Computed values

Calculations on double perovskite Sr2NiWO6 [I4/m] with PBEsol+U (remark: not the ground state) yield a magnetic moment of 0.20 μB per atom.

With PET-OMat-S (machine-learned potential), we obtain for InBSb2 [P3m1] a volume per atom of 25.8 Å^3/atom.